crystal & space group & method & phonon-limited resistivity at 300 K along the best direction [μΩ cm] & ratio of the highest to the lowest resistivity by direction & phonon-limited resistivity at 77 K by Ziman's formula [μΩ cm] & rise of the phonon-limited resistivity with temperature at 300 K [% per K] & Drude lifetime of the electrons at 300 K [fs] & plasma energy in PBEsol [eV] \\
\hline
Th2AsN2 & P-3m1 & DFT-PBEsol & 123.37 & 2.44 & 33.31 & 0.348 & 4.7 & 2.60 \\